Crystal, Symmetry, Method, Remark, Result
CsBrF2, P63/mmc, PBEsol, -, elastic stiffness coefficient c11 18.86 GPa; elastic stiffness coefficient c12 11.11 GPa; elastic stiffness coefficient c13 10.39 GPa; elastic stiffness coefficient c33 15.17 GPa; elastic stiffness coefficient c44 -0.91 GPa
CoNiZn₂, "P4/mmm, no. 123", SevenNet-0 (machine-learned potential), doubtful: it relaxed to a cell whose proportions differ from the given one's by over 8%, elastic stiffness coefficient c11 274.6 GPa; elastic stiffness coefficient c12 69.34 GPa; elastic stiffness coefficient c13 158.4 GPa; elastic stiffness coefficient c33 196.1 GPa; elastic stiffness coefficient c44 95.30 GPa
ordered Mg₀.₂₅Cd₀.₂₅Zn₀.₅, "I-4m2, no. 119", PET-OMat-S (machine-learned potential), -, elastic stiffness coefficient c11 52.36 GPa; elastic stiffness coefficient c12 55.61 GPa; elastic stiffness coefficient c13 35.82 GPa; elastic stiffness coefficient c33 62.58 GPa; elastic stiffness coefficient c44 4.25 GPa
Tl2CaGeS4, I-42m, PBEsol, doubtful: the cell is unstable against strain in DFT, elastic stiffness coefficient c11 51.70 GPa; elastic stiffness coefficient c12 12.55 GPa; elastic stiffness coefficient c13 20.74 GPa; elastic stiffness coefficient c33 82.45 GPa; elastic stiffness coefficient c44 -6.87 GPa
TiVSi, "P4/nmm, no. 129", N12, doubtful: the cell is unstable against strain in DFT, elastic stiffness coefficient c11 208.6 GPa; elastic stiffness coefficient c12 212.1 GPa; elastic stiffness coefficient c13 95.42 GPa; elastic stiffness coefficient c33 375.3 GPa; elastic stiffness coefficient c44 109.1 GPa
Nb₂MoPt, "Fm-3m, no. 225", PET-OMAD-S (machine-learned potential), -, elastic stiffness coefficient c11 207.6 GPa; elastic stiffness coefficient c12 228.0 GPa; elastic stiffness coefficient c44 73.87 GPa
LaIr₂In₂, "I4/mmm, no. 139", MACE-MPA-0 (machine-learned potential), -, elastic stiffness coefficient c11 75.44 GPa; elastic stiffness coefficient c12 76.88 GPa; elastic stiffness coefficient c13 90.64 GPa; elastic stiffness coefficient c33 132.3 GPa; elastic stiffness coefficient c44 -22.76 GPa
LaTaNbAu2, I-4m2, PET-OMAD-S (machine-learned potential), doubtful: the cell is unstable against strain in DFT, elastic stiffness coefficient c11 75.49 GPa; elastic stiffness coefficient c12 166.7 GPa; elastic stiffness coefficient c13 87.03 GPa; elastic stiffness coefficient c33 167.7 GPa; elastic stiffness coefficient c44 47.79 GPa
TiRhCu, "I4mm, no. 107", PBEsol, doubtful: the cell is unstable against strain in DFT, elastic stiffness coefficient c11 203.2 GPa; elastic stiffness coefficient c12 220.2 GPa; elastic stiffness coefficient c13 144.3 GPa; elastic stiffness coefficient c33 289.7 GPa; elastic stiffness coefficient c44 85.76 GPa
Ge₂MoSiO₆, "R3, no. 146", rVV10, doubtful: the cell is unstable against strain in DFT, elastic stiffness coefficient c11 127.7 GPa; elastic stiffness coefficient c12 140.0 GPa; elastic stiffness coefficient c13 18.01 GPa; elastic stiffness coefficient c33 31.67 GPa; elastic stiffness coefficient c44 7.57 GPa
TiPdNiSn, "F-43m, no. 216", MACE-MPA-0 (machine-learned potential), -, elastic stiffness coefficient c11 143.0 GPa; elastic stiffness coefficient c12 147.2 GPa; elastic stiffness coefficient c44 65.38 GPa
KNaCdTe2, I-4m2, PET-OMat-S (machine-learned potential), -, elastic stiffness coefficient c11 36.77 GPa; elastic stiffness coefficient c12 8.72 GPa; elastic stiffness coefficient c13 7.14 GPa; elastic stiffness coefficient c33 29.82 GPa; elastic stiffness coefficient c44 -0.48 GPa